Simulation summary

At the LDA level, the (11-20) surface of SrGa2Si2 in P-3m1 (4.2 Å film) shows an ionisation energy of 3.82 eV.

At the PBEsol level, orthorhombic ordered Ba0.5Ca0.5O (010) in Pnma (7.3 Å slab) shows an ionisation energy of 2.85 eV.